Simulation summary

Crystal, Symmetry, Functional, Result
Ba₃Pt₄Zn₂In₂, P3̄m1, r²SCAN, ΔHf -0.71 eV atom⁻¹
TaVGeC, P6₃mc, r²SCAN, shear elastic modulus 107 GPa; Young's modulus 274 GPa; Poisson's ratio ν 0.28; D_calc 10.1 g/cm3; bulk modulus (K) 206 GPa; universal anisotropic index 0.83
Mg₈AgZn₂, Immm, r²SCAN, density of states at the Fermi energy 0.30 per eV per atom
C₆H₅F₃N₂OS, Pnma, r2SCAN+rVV10, mean Bader charge on carbon atoms 0.81 e; mean Bader charge on hydrogen atoms 0.19 e; mean Bader charge on oxygen atoms -1.24 e; mean Bader charge on nitrogen atoms -1.30 e; mean Bader charge on sulfur atoms 0.07 e; mean Bader charge on fluorine atoms -0.67 e
BaRh₂In₉, P6/mmm, r²SCAN, CIELAB lightness L* 84; CIELAB a* -2; CIELAB b* 4; CIELAB chroma C* 4
C₂₀H₂₈Ag₂N₄O₁₀S₂, P1̄, r2SCAN+rVV10, Pugh ratio (K/G) 2.77; longitudinal elastic wave velocity (vl) 3.50 km/s; transverse speed of sound 1.73 km/s; mean sound velocity vm 1.94 km/s; Debye temperature TD 272 K; κ_min 0.86 W/(m·K)
VPO₄·2H₂O, P2₁/c, r2SCAN+U, "slope of Eg versus pressure 14.7 meV/GPa; theoretical V(dE_g/dV) -1.02 eV; theoretical direct band gap deformation potential ∂Eg,dir/∂ln V -0.78 eV; d(log moment)/d(log volume) 0.05; bulk modulus (K) 69.3 GPa"
ZrTi₂Pt₄Sb₄, I4̄2m, r²SCAN, ab-plane hole mass 0.97 m_0; hole eff. mass (c direction) 1.4 m_0